First-principles data

Compound & System & Method & Remark & Result \\
\hline
the gas-phase dissociative electron attachment e⁻ + TaPhF4 → TaPhF3⁻ + F & - & r²SCAN-D4//ωB97X-D3(BJ) & not checked against measurements & thermochemical onset at 0 K 5.10 eV \\
amorphous RuO₂ film on Ru(0001) bearing 3.8 OH/nm² (model of the native oxide on Ru) & reaction O-H* + HfCl4 → O-HfCl3* + HCl at a full inhibitor layer of acetylacetone (enol) (bound by Hacac + OH* → C5H7O2* + H2O; 2.5 per nm²), in-plane cell area 1.57 nm² & optB88-vdW//r²SCAN+rVV10 & not checked against measurements; its electronic state is in doubt; one patch of a glass that a learned potential made & energy of the separated products relative to the separated reactants -1.41 eV \\